compound & space group & system & method & remark & result \\
\hline
Mo3In17SbO36 & P1, no. 1 & - & HSE06 & - & E_form -1.6 eV atom⁻¹ \\
K2Cd(SeO4)2·2H2O & P-1 & (112) surface & r²SCAN & - & γ_surf 0.3 J/m² \\
lead metaniobate (PbNb2O6) & C2/c, no. 15 & ion: Cu, by: interstitial, directions: 1 & r²SCAN (on a learned potential's structures, which DFT didn't relax again where its forces were small, with any size correction from that potential's own relaxations) & here with no correction for the supercell's size & interstitial Cu migration barrier along the lowest-energy path 0.844 eV \\
AgNi7Ta16O48 & P-1 & - & r²SCAN+U & - & K0 207 GPa \\
Ag3MnI6O18 & P-1, no. 2 & - & r²SCAN & the magnetic order is undecided & magnetic moment 0.1 μ_B/atom \\
Ni15CrSb4 (115) & P4/mmm, no. 123 & - & r²SCAN & - & Ead of H using r²SCAN -0.90 eV; ΔE_CO* (r2SCAN) -2.144 eV; atomic hydrogen adsorption energy minus CO adsorption energy from the r²SCAN meta-GGA 1.25 eV \\
Au7BiSr20O32 & Fmm2, no. 42 & spin-unpolarized & r²SCANh & - & ρ 7.02 g cm⁻³ \\
Ga2SeS5 & P1, no. 1 & - & r²SCAN+rVV10 & - & ρ 3.24 g cm⁻³; energy above the lowest-energy combination of other phases 169 meV per atom; cohesive energy 3.36 eV atom⁻¹ \\
Al4PtOs3 & Pmmm, no. 47 & - & r²SCAN & - & shear modulus μ 123 GPa; Young's modulus E 316 GPa \\
Ho3Te2 & Pnma, no. 62 & - & r²SCAN & - & ρ 8.95 g cm⁻³; energy above the lowest-energy combination of other phases 3 meV per atom; N(EF) 0.37 per eV per atom \\
AlAu2LaGe & P4/nmm, no. 129 & - & r²SCAN & - & volume per atom 21 Å3/atom \\
trirutile magnesium tantalate & - & - & the study of doping limits (r²SCAN, against HSE06's band edges) & - & n-type doping limit below the conduction band minimum 0.128 eV; p-type dopability limit above the valence band edge 1.73 eV \\